Simulation summary

Within DFT-PBEsol, MnFe2PdNi2 (P4mm, #99) is found to have a net moment of 1.77 μB per atom. A (001) surface slab of Pt6Ni2Al (with a thickness of about 8 Å, orientation given in the ordered crystal's own axes) was studied in DFT-HSE06, where its net moment equals 0.43 μB per atom. The (110) surface of CoPt2Ni (P4/mmm) (5.7 Å film) was studied in DFT-r2SCAN, where its net moment equals 1.01 μB per atom. The (110) surface of CoNi3 (P4/mmm) (3.5 Å film) was studied in PBEsol+SOC, where its net moment equals 0.99 μB per atom. a CsErS2(11-20) slab (R-3m, #166) (t_film = 8.1 Å) was studied in DFT-PBEsol, where its net moment equals 0.75 μB per atom. Ti4CrN4 (I4/m, #87) was studied in DFT-PBEsol, where its net moment equals 0.03 μB per atom. a B2 UAs(110) slab (t_film = 9.8 Å) was studied in DFT-PBEsol, where its net moment equals 1.33 μB per atom. Within DFT-HSE06, a Cs2VF4(001) slab (I4/mmm, #139) (t_film = 7.3 Å) (remark: not the ground state) is found to have a net moment of 0.43 μB per atom. Sn2NiF6 (P-3, #147) was studied in LDA+U, where its net moment equals 0.22 μB per atom. Within r²SCAN+rVV10, the (001) surface of ZnVO3 (P-1) (5.0 Å film) is found to have a net moment of 0.20 μB per atom. a Ta2VO6(010) slab (C2/m, #12) (t_film = 3.7 Å) was studied in TM, where its net moment equals 0.33 μB per atom. A (0001) film of FeCo4 (about 8 Å thick ({111} on the underlying cubic axes)) was studied in DFT-PBEsol, where its net moment equals 1.94 μB per atom. a Fe4CoPt3(100) slab (I4/mmm, #139) (t_film = 7.5 Å) was studied in HISS (remark: doubtful: the cells may be in different spin or electronic states, so their differences needn't come from the stated change), where its net moment equals 2.05 μB per atom. Li2RuBr6 (R-3, #148) was studied in PBEsol+SOC, where its net moment equals 0.22 μB per atom. Within HLE16, BaSrLaFeO6 (F-43m, #216) (remark: not the ground state) is found to have a net moment of 0.30 μB per atom. Within SOGGA, a (100) film of Cs2MoOF5 (about 10 Å thick ({110} on the underlying cubic axes), with Br for the outermost F) is found to have a net moment of 0.11 μB per atom. A two-dimensional crystal of Zr2VSe6 (R-3, #148) (2-layer) was studied in rVV10, where its net moment equals 0.12 μB per atom. a Co4Ni5(001) slab (I4/mmm, #139) (t_film = 6.9 Å) was studied in DFT-HSE06 (remark: doubtful: the run may have ended in a false, metastable or unconverged electronic or spin state), where its net moment equals 1.39 μB per atom. MnCu2Al Heusler alloy was studied in DFT (LDA), where its net moment equals 0.88 μB per atom. When MnCu2Al (Fm-3m) is measured, the saturation moment per atom is 1.03 μB (L21, spontaneous magnetisation at 4.2 or 5 K). Mg2LaPrPt2In6 (Pmm2, #25) was studied in MVS, where its net moment equals 0.21 μB per atom. A (10-10) surface slab of Mg2Eu (approx. thickness 11 Å, Ca instead of the outermost Eu) was studied in DFT-PBEsol, where its net moment equals 1.22 μB per atom. a La2FeSnO6(11-20) slab (R-3, #148) (t_film = 8.7 Å) was studied in DFT-PBEsol (remark: not the ground state), where its net moment equals 0.40 μB per atom. Within DFT-PBEsol, FeIr2Pd (R-3m, #166) is found to have a net moment of 0.55 μB per atom. Ti6AlGaC (F-43m, #216) was studied in rev-vdW-DF2, where its net moment equals 0.22 μB per atom.